{"formula": "4H-SiC", "case": "P on the C site adjacent to the Si vacancy, 4H phase, -3 charge state, C_3v configuration", "xc": "HSE06 at r2SCAN's lattice", "mean distance from P to 3 Si neighbours (for the defect's P) [Å]": 2.184}